DFT results

| crystal | space group | system | method | workfunction [eV] |
|---|---|---|---|---|
| Bi₄AuPd (010) | P2₁/c, no. 14 | slab thickness = 13.6 Å | HSE06 | 4.1 |